Q: What does r2SCAN give for the (001) surface of Bi2Te4O11 [C2/c]?
A: The surface energy is 0.25 J m-2.

Task: estimate the HSE06 result for magnesium cobalt niobium oxide (Mg2CoNb2O8) [C2/c].
Answer: computed energy band gap 3.85 eV

Task: estimate the r2SCANh result for InGaSe3 [P61].
Answer: computed direct gap E_g^dir 2.43 eV, computed band-gap energy (incl. SOC) 2.35 eV, theoretical density 5.15 g/cm^3 and energy above the convex hull of competing phases -11 meV per atom

Task: estimate the r2SCAN+U result for magnesium cobalt oxide (MgCoO2) [P21/m].
Answer: computed energy band gap 2.97 eV

Q: What does r2SCAN+rVV10 give for CaGaGeH [P3m1]?
A: The LTC in the direction of easiest heat flow at 300 K from the phonon Boltzmann equation at the r2SCAN level is 6.90 W m⁻¹ K⁻¹.

Q: What does r2SCAN give for the (112) surface of ScRhSi2 [Pnma]?
A: The surface energy is 1.81 J m-2.

Task: estimate the r2SCAN result for the (111) face of Ca2Mg2As2O [C2/m].
Answer: valence band maximum below the vacuum level 4.04 eV

Task: estimate the PBEsol result for Sc3SbSe2 [C2/c].
Answer: V/N 21.2 Å³ per atom

Q: What does linear response in r2SCAN give for the Zr-Cu-Zn compound Zr2Cu2Zn15 [R-3m]?
A: The electron-phonon mass enhancement parameter λ is 0.37.

Task: estimate the r2SCAN result for the (110) face of In2Si2O7 [C2/m].
Answer: surface energy 1.00 J m-2

Q: What does r2SCAN+rVV10 give for indium lead selenide (In2PbSe) [I-42d]?
A: The V/N is 33.9 Å³ per atom.

Q: What does r2SCAN, from the optical spectrum give for Ta4GaSi [P4/mcc]?
A: The intraband plasma frequency is 3.42 eV.

Task: estimate the r2SCAN+DMFT at 600 K with a fixed double counting result for Mo3MnB4 [Pm].
Answer: sensitivity of the electrical resistivity to a factor-of-ten decrease in the assumed scattering rate 26 %, paramagnetic-state power factor at 600 K from dynamical mean-field theory 0.0 μW/(cm K²) and electronic contribution to the thermal conductivity of the paramagnetic phase at 600 K (DMFT) 21.1 W m⁻¹ K⁻¹

Q: What does r2SCAN give for YMg12 [I4/mmm]?
A: The bulk modulus K is 41 GPa.

Task: estimate the r2SCAN result for L12 Fe3Al.
Answer: magnetic moment 1.80 Bohr magnetons per atom
When Fe3Al (Fm-3m) is measured, the saturation moment per atom is 1.3 μB.

Task: estimate the HSE06 result for stannite Ag2CdGeSe4.
Answer: enthalpy of formation -0.41 eV/atom

Q: What does HSE06, on the structure from r2SCAN, of the electrons alone, at long wavelengths give for SnAs4O12 [Pbcn]?
A: The HSE06 birefringence is 0.042 and the n (HSE06) is 1.620.

Q: What does r2SCAN give for moganite (SiO2)?
A: The magnetic moment is 0.00 Bohr magnetons per atom.

Q: What does Boltzmann equation in r2SCAN+rVV10 give for Mg2TeS [R3m]?
A: The wave-like tunneling fraction of the lattice thermal conductivity at 300 K from the Boltzmann transport equation with r2SCAN is 0.59 %, the ratio of maximum to minimum directional lattice thermal conductivity at 300 K from the Boltzmann transport equation with the r2SCAN functional is 1.51, the lattice thermal conductivity along the least conductive direction at 300 K (BTE, r2SCAN) is 8.47 W m⁻¹ K⁻¹, the average relative linewidth ⟨Γ/ω⟩ at 300 K from the r2SCAN phonon Boltzmann equation is 0.92 %, the average lattice thermal conductivity at 300 K from the Boltzmann transport equation with r2SCAN is 11.36 W m⁻¹ K⁻¹ and the direction-averaged lattice thermal conductivity κ_L for 20 nm grains at 300 K from dispersion-corrected r2SCAN is 3.52 W m⁻¹ K⁻¹.

Q: What does r2SCAN+rVV10 give for the (110) face of full-Heusler Co2MnSn?
A: The work function φ is 4.56 eV.

Task: estimate the r2SCAN result for Sc2ZrN3 [P-3m1].
Answer: ρ_ph(300 K) along the best-conducting direction (r2SCAN, SOC-corrected where applicable) 14.93 μΩ cm

Q: What does r2SCAN give for titanium vanadium carbide (TiV2C) [Cmcm]?
A: The ρ_ph(300 K) along the best-conducting direction (r2SCAN, SOC-corrected where applicable) is 39.11 μΩ cm.

Q: What does r2SCAN+rVV10 give for Al2SbP [I-42d]?
A: The a-axis lattice thermal conductivity at 300 K (r2SCAN, phonon BTE) is 32.55 W m⁻¹ K⁻¹, the κ_lat,b (300 K, BTE, r2SCAN) is 32.55 W m⁻¹ K⁻¹, the c-axis κ_lat at 300 K from first-principles Boltzmann transport (r²SCAN) is 30.18 W m⁻¹ K⁻¹, the MFP below which phonons contribute 50% of κ_lat at 300 K (r²SCAN, BTE) is 539.5 nm, the average LTC at 300 K excluding isotope scattering, from r2SCAN Boltzmann transport calculations is 32.14 W m⁻¹ K⁻¹ and the Γ_4ph/Γ_total of heat-carrying phonons at 300 K (r2SCAN, BTE) is 7.7 %.

Task: estimate the r2SCAN result for lanthanum nickel zinc germanide (La2Ni4ZnGe3) [P-4m2].
Answer: theoretical density 7.74 g/cm^3, energy above the convex hull of competing phases -5 meV per atom, crystal binding energy relative to isolated atoms 4.59 eV/atom and DOS at E_F 0.60 per eV per atom